Computed values

With r2SCAN+rVV10, we obtain for the WSe2(0001)/InP(111)B interface, lattice match 2 a work per unit area to separate the interface into two free surfaces of 0.356 J/m^2, a minimum interfacial distance of 3.08 Å and a potential step due to the interface dipole of -0.528 eV.
With r2SCAN, we obtain for Y2TiSnO7 (Imma) a bulk modulus of 194 GPa.
With HSE06, we obtain for ordered AlSb0.5As0.5 (I-42d) a calculated direct gap Eg^dir of 1.83 eV and a calculated E_gap with SO coupling of 1.68 eV.
Calculations on the IrGe/InGaP2(001) contact with r2SCAN yield a specific interface energy γi of 0.858 J/m^2.
With r2SCAN+rVV10 with HSE06 band edges, we obtain for W2C(010)/BeSiN2(010) (remark: this method failed a lab check: a barrier's change between two metals on one substrate) a Schottky barrier height for electrons of 2.97 eV and a Schottky barrier height for holes of 3.53 eV.
Calculations on the SmSF(001)/cubic CdS(100) interface with r2SCAN+rVV10 yield a work per unit area to separate the interface into two free surfaces of 0.301 J/m^2, a minimum interfacial distance of 2.85 Å and a potential step due to the interface dipole of -0.412 eV.
Calculations on the MgS(100)/Ba2SnO4(001) heterointerface with r2SCAN+rVV10 with HSE06 band edges yield a ΔEv (film relative to the substrate) of 0.535 eV and a ΔEc (film relative to the substrate) of -0.0525 eV.
Calculations on the hexagonal MoS2(0001)/AlAs(110) interface with r2SCAN+rVV10 yield a work per unit area to separate the interface into two free surfaces of 0.250 J/m^2, a minimum interfacial distance of 3.45 Å and a potential step due to the interface dipole of 0.141 eV.
With r2SCAN with HSE06 band edges, we obtain for a-Al2O3 covered by IrSi (remark: a learned potential made the glass; doubtful) a Schottky barrier height for holes of 3.98 eV.
With r2SCAN+rVV10, we obtain for Pm-3m FeCo(110) on P63/mmc PtSn(10-10) a work per unit area to separate the interface into two free surfaces of 2.72 J/m^2, a minimum interfacial distance of 2.49 Å and a contact potential of 0.481 eV.
Calculations on Fm-3m NaI(100) on I4/mmm Ca4Sb2O(001) with r2SCAN+rVV10 yield a work per unit area to separate the interface into two free surfaces of 0.668 J/m^2, a minimum interfacial distance of 3.14 Å and a potential step due to the interface dipole of -0.113 eV.
Calculations on Cmcm Gd3NbO7(100) on Cc Cu2SiS3(010) with r2SCAN+rVV10 yield a work per unit area to separate the interface into two free surfaces of 1.66 J/m^2 and a minimum interfacial distance of 1.61 Å.